Simulation summary

Compound & Symmetry & Case & Functional & Remark & Structural energy difference ΔE relative to the bcc phase [meV/atom] \\
\hline
K (potassium metal) & Fm-3m & - & DFT-r2SCAN & doubtful: it includes the strain energy of another functional's geometry & 2.00 \\
hcp Ba & P63/mmc & - & PET-MAD-S 1.6 (machine-learned potential) & - & 28.16 \\
Na (sodium) & Im-3m & initially I-43d & PET-OMAD-S (machine-learned potential) & - & 0.00 \\
Rb & I4/mmm & - & AM05 & - & 0.00 \\